[r²SCAN+rVV10] K3PuSb2Te6 (space group C2/m, no. 12): K 3p orbital occupancy per atom = 6.0, centre of gravity of the occupied K 3p states with respect to the top of the valence band = -14.04 eV, Pu 6d orbital occupancy per atom = 2.1, Pu 5f orbital occupancy per atom = 5.3, centre of gravity of the occupied Pu 5f states with respect to the top of the valence band = -0.55 eV, Sb 5s orbital occupancy per atom = 2.0
[r²SCAN+rVV10] CaLaCuTeS2 (space group Cmcm, no. 63): La 5d orbital occupancy per atom = 1.9, La 4f orbital occupancy per atom = 0.2, centre of gravity of the occupied La 4f states with respect to the top of the valence band = -1.86 eV, Cu 3d orbital occupancy per atom = 9.7, centre of gravity of the occupied Cu 3d states with respect to the top of the valence band = -2.31 eV, Te 5s orbital occupancy per atom = 1.8